| Compound | Space group | System | Theory | Result |
|---|---|---|---|---|
| Ag2BiAsO6 | C2, monoclinic | +2.4% axial strain along [100] at fixed cross-section | DFT (PBEsol) | energy relative to the unstrained structure 4.930 meV atom⁻¹; stress along the uniaxial loading direction (positive for tension) 4.738 GPa |
| AlB2-type zirconium diboride | - | +0.5% isotropic strain within the (10-10) plane | MACE-MPA-0 (machine-learned potential) | energy relative to the unstrained structure 0.965 meV atom⁻¹; mean biaxial stress (tension positive) 2.957 GPa |